Simulation summary

HfPd2Cu (P4/mmm) by r2SCAN meta-GGA → energy of formation -0.6 eV per atom
La2CrIr3P4 (P-4m2, tetragonal) by DFT (PBEsol) → energy of formation -1.0 eV per atom
Hf3Mn4Al (R-3m, rhombohedral) by DFT (PBEsol) → energy of formation -0.2 eV per atom
Cu6NAsBi2 (Fm-3m, cubic) by DFT (PBEsol) → energy of formation 0.4 eV per atom
LiS (Fm-3m, cubic) by DFT (PBEsol) → energy of formation -0.6 eV per atom
HfNbF6 (Fm-3m, cubic) by DFT (PBEsol) (remark: doubtful: a missing or small moment may come from starting with too little spin, or none) → energy of formation -3.0 eV per atom
CdSn3Te4 (R-3m, rhombohedral) by N12 (remark: doubtful: it includes the strain energy of another functional's geometry) → energy of formation -0.2 eV per atom
Ba4CoNi3Ga8 (Cm, monoclinic) by HSE06 hybrid DFT → energy of formation -0.4 eV per atom
Ga2Al2AsSb3 (Fmm2, orthorhombic), atomic ordering with Amm2 symmetry by DFT-LDA (remark: doubtful: it includes the strain energy of another functional's geometry) → energy of formation -0.2 eV per atom
Al6C3N2 (R-3m) by HSE06 hybrid DFT (remark: doubtful: it includes the strain energy of another functional's geometry) → energy of formation -0.6 eV per atom
W2Co3Al (P4/mmm, tetragonal) by r2SCAN meta-GGA → energy of formation -0.1 eV per atom
Hf3MoC3N (Amm2, orthorhombic) by AM05 (remark: doubtful: it includes the strain energy of another functional's geometry) → energy of formation -1.0 eV per atom